Task: estimate the harmonic transition-state theory on rev-vdW-DF2 result for CH₃C(O)₂CHC(CH)O* dissociation to CH₃C(O)₂CHC(C)O* + H* at the (101̄1) surface of ruthenium (remark: this method missed its lab check on barriers).
Answer: base-10 logarithm of the forward reaction rate constant in s⁻¹ at 200 °C 9.7, base-10 logarithm of the forward reaction rate constant in s⁻¹ at 300 °C 10.3, base-10 logarithm of the forward reaction rate constant in s⁻¹ at 400 °C 10.8 and common logarithm of the rate constant of the back reaction in s⁻¹ per site, at 300 °C and unit coverages 4.7

Q: What does harmonic transition-state theory on r2SCAN+rVV10//rev-vdW-DF2 give for MoO₂I* dissociation to MoO₂* + I* at the (321) surface of molybdenum (remark: the same calculation in rev-vdW-DF2 missed its lab check on barriers)?
A: The base-10 logarithm of the forward reaction rate constant in s⁻¹ at 200 °C is 11.1, the base-10 logarithm of the forward reaction rate constant in s⁻¹ at 300 °C is 11.3, the base-10 logarithm of the forward reaction rate constant in s⁻¹ at 400 °C is 11.4 and the common logarithm of the rate constant of the back reaction in s⁻¹ per site, at 300 °C and unit coverages is 2.8.